First-principles data

compound  symmetry  method  calculated band gap [eV]
SrZrP2  R-3m  DFT-HSE06  0.00
monoclinic S$_{2}$N$_{2}$  P2$_{1}$/c, no. 14  evGW0  4.70